Computed values

Calculations on a sulfur dopant on an oxygen site in monoclinic ZrO2 (on the O site with 3 Zr neighbours at a mean 2.09 Å, net spin 1 μB at charge +1 and 0 μB at charge 0) with HSE06 + one-dimensional multiphonon theory (remark: it has rearranged away from the named sites; one charge is never the lowest (negative U); other routes probably dominate; depends on where the coupling is taken; such values missed their lab check badly, and real capture can be far faster) yield a direct multiphonon capture cross-section at 300 K (electron capture at charge +1) of 3.5e-21 cm², a direct multiphonon capture cross-section at 150 K (electron capture at charge +1) of 1.3e-22 cm², a direct multiphonon capture cross-section at 450 K (electron capture at charge +1) of 7.5e-20 cm², a direct multiphonon capture coefficient at 300 K (electron capture at charge +1) of 2.3e-14 cm³/s and an activation energy of the capture cross-section near 300 K (electron capture at charge +1) of 0.18 eV.
Calculations on a rhodium dopant on an aluminum site in α-Al2O3 (net spin 1 μB at charge +1 and 0 μB at charge 0) with HISS + one-dimensional multiphonon theory with HSE06 coupling (remark: depends on where the coupling is taken; such values missed their lab check badly, and real capture can be far faster) yield a direct multiphonon capture cross-section at 300 K (hole capture at charge 0) of 7e-18 cm².
With HISS + one-dimensional multiphonon theory with HSE06 coupling, we obtain for F on O's site in alpha-quartz SiO2 (P3221) (net spin 0 μB at charge +1 and 1 μB at charge 0) (remark: one charge is never the lowest (negative U); one vibration describes it poorly; from an extrapolated curve; other routes probably dominate; near or past the s-wave limit, so it only shows fast capture; such values missed their lab check badly, and real capture can be far faster) a direct multiphonon capture cross-section at 300 K (electron capture at charge +1) of 7.9e-17 cm².
With HISS + one-dimensional multiphonon theory with HSE06 coupling, we obtain for hydrogen at an interstitial site in m-HfO2 (net spin 1 μB at charge 0 and 0 μB at charge -1) (remark: one charge is never the lowest (negative U); one vibration describes it poorly; depends on where the coupling is taken; such values missed their lab check badly, and real capture can be far faster) a direct multiphonon capture cross-section at 300 K (electron capture at charge 0) of 9.5e-18 cm².
With DD-r2SCAN + one-dimensional multiphonon theory with HSE06 coupling, we obtain for zinc at an interstitial site in diamond cubic Si (Fd-3m) (net spin 0 μB at charge +2 and 1 μB at charge +1) (remark: other routes probably dominate; such values missed their lab check badly, and real capture can be far faster) a direct multiphonon capture cross-section at 300 K (hole capture at charge +1) of 1.6e-24 cm².
Calculations on Cr on Ga's site in β-Ga2O3 (C2/m) (on the Ga site with 6 O neighbours at a mean 2.00 Å, net spin 2 μB at charge +1 and 3 μB at charge 0) with r2SCAN + one-dimensional multiphonon theory with HSE06 coupling (remark: the host also self-traps holes; from an extrapolated curve; such values missed their lab check badly, and real capture can be far faster) yield a direct multiphonon capture cross-section at 300 K (hole capture at charge 0) of 8.3e-16 cm².
With r2SCAN + one-dimensional multiphonon theory with HSE06 coupling, we obtain for Mn on Ga's site in wurtzite GaN (P63mc) (net spin 4 μB at charge 0 and 5 μB at charge -1) (remark: from an extrapolated curve; other routes probably dominate; such values missed their lab check badly, and real capture can be far faster) a direct multiphonon capture cross-section at 300 K (hole capture at charge -1) of 1.1e-18 cm².
With HISS + one-dimensional multiphonon theory with HSE06 coupling, we obtain for sulfur on a lattice site in Ge-I (net spin 1 μB at charge +1 and 0 μB at charge 0) (remark: it has rearranged away from the named sites; one vibration describes it poorly; such values missed their lab check badly, and real capture can be far faster) a direct multiphonon capture cross-section at 300 K (hole capture at charge 0) of 2.3e-14 cm².
Calculations on gold at an interstitial site in 4H-SiC (P63mc) (net spin 1 μB at charge 0 and 0 μB at charge -1, in a metastable form at charge 0) with DD-r2SCAN + one-dimensional multiphonon theory with HSE06 coupling (remark: one charge is never the lowest (negative U); such values missed their lab check badly, and real capture can be far faster) yield a direct multiphonon capture cross-section at 300 K (electron capture at charge 0) of 6.8e-17 cm².
With DD-r2SCAN + one-dimensional multiphonon theory with HSE06 coupling, we obtain for a germanium dopant on a nitrogen site in β-Si3N4 (P63/m) (on the N site with 3 Si neighbours at a mean 1.73 Å, net spin 1 μB at charge 0 and 0 μB at charge -1, in a metastable form at charge -1) (remark: one charge is never the lowest (negative U); depends on where the coupling is taken; such values missed their lab check badly, and real capture can be far faster) a direct multiphonon capture cross-section at 300 K (electron capture at charge 0) of 7e-21 cm².
Calculations on a vacancy of Ga in InGaZnO4 (P2/m) (with its cations ordered, net spin 1 μB at charge 0 and 0 μB at charge -1) with HSE06 + one-dimensional multiphonon theory (remark: one charge is never the lowest (negative U); the same atoms are lower as another defect; the carrier changes its orbital on the way; such values missed their lab check badly, and real capture can be far faster) yield a direct multiphonon capture cross-section at 300 K (electron capture at charge 0) of 2.6e-17 cm², a direct multiphonon capture cross-section at 150 K (electron capture at charge 0) of 2.3e-17 cm², a direct multiphonon capture cross-section at 450 K (electron capture at charge 0) of 2.5e-17 cm², a direct multiphonon capture coefficient at 300 K (electron capture at charge 0) of 6e-10 cm³/s and an activation energy of the capture cross-section near 300 K (electron capture at charge 0) of 0.00 eV.
With r2SCAN + one-dimensional multiphonon theory with HSE06 coupling, we obtain for Ni on In's site in bixbyite In2O3 (Ia-3) (on the In site with 6 O neighbours at a mean 2.18 Å, net spin 1 μB at charge 0 and 2 μB at charge -1) (remark: the host also self-traps holes; from an extrapolated curve; near or past the s-wave limit, so it only shows fast capture; such values missed their lab check badly, and real capture can be far faster) a direct multiphonon capture cross-section at 300 K (hole capture at charge -1) of 1.6e-14 cm².
With r2SCAN + one-dimensional multiphonon theory with HSE06 coupling, we obtain for Zn on La's site in hexagonal La2O3 (P-3m1) (net spin 1 μB at charge 0 and 0 μB at charge -1) (remark: the same atoms are lower as another defect; the host also self-traps holes; from an extrapolated curve; near or past the s-wave limit, so it only shows fast capture; such values missed their lab check badly, and real capture can be far faster) a direct multiphonon capture cross-section at 300 K (hole capture at charge -1) of 7.7e-16 cm².